When SiH3 adsorbed on Ru(0001) precovered with 5.9 O per nm² (1.02 nm² cell) is calculated with rev-vdW-DF2, the minimum bond length from adsorbed-species silicon to surface ruthenium is 2.34 Å, the minimum bond length from adsorbed-species hydrogen to surface ruthenium is 1.73 Å and the longest intra-adsorbate Si-H bond length is 1.75 Å.